Calculated properties

Within GGA-PBEsol, Nb₂H (space group C222) (remark: without LO-TO splitting) is found to have a highest Γ-point phonon frequency of 1424 cm^-1.

Within MS1, 2H-gallium phosphide (ε_[112̄0] = +0.8%, uniaxial) (remark: doubtful: the cell isn't fully relaxed) is found to have an energy relative to the unstrained structure of 0.919 meV per atom and an applied uniaxial stress (σ > 0 for tension) of 1.540 GPa.

Within HSE, BaNi₂Ge₂O₇ (space group I4/mmm) (remark: not the ground state) is found to have a C44 of 83.08 GPa, a largest atomic spin magnetic moment of 1.733 Bohr magnetons, a Poisson's ratio (Hill) of 0.280, a longitudinal sound velocity vl (polycrystalline) of 6.911 km/s, a polycrystalline transverse sound velocity of 3.821 km/s and an elastic-constant Debye temperature TD of 575.6 K.

MgIn₂GeN₄ (space group I4̄2m) was studied in SevenNet-l3i5 (machine-learned potential), where its heat of formation equals -0.25 eV per atom.